Computed values

According to r2SCAN+rVV10, neutral platinum on the tin site in Sn$_{2}$Pt$_{9}$Co (P4/mmm) (cell size N$_{atoms}$ = 24) (remark: not the ground state) has an electronic DOS in a window of about ±0.4 eV centered on the Fermi energy of 0.797 states/eV per atom, a spin polarisation of the electronic states near the Fermi level of -3.36 % and a largest on-site spin moment of 2.426 μB.
According to MS-PBEl, Ga substituting for As in Ni2As (Fm-3m) (25% Ga) has an electronic DOS in a window of about ±0.4 eV centered on the Fermi energy of 0.711 states/eV per atom.
At the DFT-PBEsol level, neutral gallium on the platinum site in GaPt$_{2}$Ti$_{3}$ (P4/mmm) (cell size N$_{atoms}$ = 24) shows an electronic DOS in a window of about ±0.4 eV centered on the Fermi energy of 0.907 states/eV per atom.
According to optB88-vdW, SbAs$_{3}$Te$_{3}$ (Cm) has an electronic DOS in a window of about ±0.4 eV centered on the Fermi energy of 0.166 states/eV per atom.
According to GFN1-xTB (tight binding), a nickel-on-niobium substitution in niobium monosulfide (P3m1) (site fraction 1/18) (remark: doubtful: it relaxed to a cell whose proportions differ from the given one's by over 8%) has an electronic DOS in a window of about ±0.4 eV centered on the Fermi energy of 1.564 states/eV per atom.
According to DFT-HSE06, a magnesium-on-indium substitution in InAg$_{7}$ (Fm-3m) (site fraction 1/4) has an electronic DOS in a window of about ±0.4 eV centered on the Fermi energy of 0.220 states/eV per atom.
According to DFT-r2SCAN, a chromium-on-silver substitution in α′-InAg$_{3}$ (site fraction 1/24) (remark: doubtful) has an electronic DOS in a window of about ±0.4 eV centered on the Fermi energy of 0.322 states/eV per atom and a total spin magnetic moment of the cell of 3.867 μB.
At the DFT-PBEsol level, Cd substituting for Ru in RuSn2 (I4/mcm) (1 in 8) shows an electronic DOS in a window of about ±0.4 eV centered on the Fermi energy of 0.522 states/eV per atom.
According to DFT-PBEsol, a germanium-on-silicon substitution (5-fold site) in PdSrSi$_{3}$ (I4mm) (site fraction 1/27) has an electronic DOS in a window of about ±0.4 eV centered on the Fermi energy of 0.325 states/eV per atom.
According to DFT-r2SCAN, Ni substituting for Cu (site 2 of 2) in Y2Cu2Te (P-6m2) (1 in 12) has an electronic DOS in a window of about ±0.4 eV centered on the Fermi energy of 0.603 states/eV per atom.
At the DFT-HSE06 level, a neutral hydrogen interstitial in InZr$_{2}$ (P6$_{3}$/mmc) (cell size N$_{atoms}$ = 36) shows an electronic DOS in a window of about ±0.4 eV centered on the Fermi energy of 0.752 states/eV per atom.
At the DFT-HSE06 level, Co substituting for Fe in Ba3RuFe2O9 (P-3m1) (1 in 4) shows an electronic DOS in a window of about ±0.4 eV centered on the Fermi energy of 0.082 states/eV per atom, a spin polarisation of the electronic states near the Fermi level of 92.07 %, a total spin magnetic moment of the cell of 23 μB and a largest on-site spin moment of 3.946 μB.